Calculated properties

Formula & System & Theory & Remark & Result \\
\hline
amorphous In-Ga-Zn-O (In:Ga:Zn = 3:1:2) & O atom (bonded to 2 In, 1 Ga and 1 Zn; 3.04 Å from the defect) at interstitial H (charge -1; as H on metal; nearest metals In at 1.8 Å, In at 2.1 Å, Zn at 2.6 Å, Ga at 3.1 Å and In at 3.2 Å) & DFT (r2SCAN) & such values missed their lab check; a learned potential made the glass; usually not the lowest form at this charge & quadrupole coupling C_Q of ¹⁷O 3.92 MHz; field-gradient asymmetry η 0.32 \\
gas-phase protolysis CoCp(CO)2 + HCl → CoCl(CO)2 + CpH & - & ωB97X-D3(BJ) & - & reaction entropy at 298 K and 1 bar 61.5 J/(mol K); zero-point contribution to the reaction enthalpy 0.1 kJ/mol \\
gas-phase ligand exchange between NbF₅ and BCl₃ to form NbClF₄ and BCl₂F & - & ωB97X-D3(BJ) & - & Nb-F distance (reacting bond in the first reactant) 1.87 Å; Nb-F Mayer bond order (reacting bond in the first reactant) 0.93; Hirshfeld charge on the Nb in the first reactant 1.16 e; B-Cl distance (reacting bond in the second reactant) 1.74 Å; B-Cl Mayer bond order (reacting bond in the second reactant) 1.33; Hirshfeld charge on the B in the second reactant 0.16 e \\
SbCl + Br channel of gas-phase SbClBr dissociation & - & r2SCAN-D4//ωB97X-D3(BJ) & not checked against measurements & bond dissociation energy at 0 K 2.78 eV \\
reaction RuO(cod)* → RuO* + cod* on Ru(0001) & cod: 1,5-cyclooctadiene & harmonic transition-state theory on rev-vdW-DF2 & this method missed its lab check on barriers; the saddle has no imaginary mode on a rigid slab; DFT didn't follow the whole path & log10 of the forward rate constant in s⁻¹ (200 °C) -1.8; log10 of the forward rate constant in s⁻¹ (300 °C) 0.6; log10 of the forward rate constant in s⁻¹ (400 °C) 2.2; log10 of the backward rate constant in s⁻¹ (300 °C, per site at unit coverages) 1.5 \\
β-Ga₂O₃ & vacancy–N complex (VGa–NO), charge +3, at a 4-fold site of Ga and a 3-fold site of O, C1 but nearly Cs symmetry, local vibrational mode: the highest of 3 & DFT (r2SCAN) & its lab check passed, but had no case like this; the defect's name may not fit its relaxed structure & harmonic wavenumber 1056 cm-1; harmonic wavenumber (¹⁵N in place of ¹⁴N at the defect's N) 1030 cm-1 \\
amorphous InGaZnO4 & H atom (of a hydroxyl; nearest O at 0.971 and 2.33 Å; its O has Ga at 2.01 Å (which has 5 O), Zn at 2.01 Å (4 O), Zn at 2.10 Å (5 O)) at interstitial H (charge +1; as a hydroxyl; nearest metals Ga at 2.4 Å, Zn at 2.4 Å, Zn at 2.5 Å, Zn at 2.8 Å and Ga at 2.9 Å) & LAK on r2SCAN geometries & such values missed their lab check, which had only other elements; a learned potential made the glass & quadrupole coupling C_Q of ²H 0.281 MHz; field-gradient asymmetry η 0.06 \\
one silver atom incorporated on the iridium sublattice of IrAl at 4.4 Å below the Al/Ir-terminated (110) face & - & rev-vdW-DF2 & - & height of Ag above the clean surface's top atoms -4.38 Å; displacement of Ag from the lattice site 0.05 Å; distance from Ag to the nearest Al 2.65 Å; distance from Ag to the nearest Ir 2.97 Å; Bader charge of Ag -0.82 e; largest displacement of a host atom 0.09 Å \\